[r²SCAN+rVV10] CdZn3Te4 (cadmium zinc telluride) in No. 215: energy of formation = -0.52 eV per atom
[DFT-HSE06] Tl2Nb4O11 (thallium niobium oxide) in No. 15: calculated band gap = 2.45 eV
[DFT-r2SCAN] Sr-Ir-Ga compound Sr2Ir5Ga2 in No. 166, (10-10) face: surface energy = 1.67 J/m²
[DFT-HSE06] Bi6Zn2Te4Se2S5 in No. 164: calculated least direct gap = 0.53 eV, calculated band gap with spin-orbit coupling = 0.00 eV
[DFT-HSE06] BiCu2BS4 in No. 82: calculated band gap = 1.59 eV
[DFT-r2SCAN] Cu9Mg2InSn4Te16 in P-4: net moment = 0.00 μB per atom
[DFT-r2SCAN] CuAsF6 in No. 148: calculated least direct gap = 0.11 eV
[DFT-HSE06] K6Si2H5S4Cl in No. 79: net moment = 0.00 μB per atom